Simulation summary

Crystal	Space group	Case	Functional	Valence band maximum below the vacuum level [eV]
vanadium molybdenum oxide V2MoO8	Cmm2	(150) slab	r2SCAN+rVV10	8.7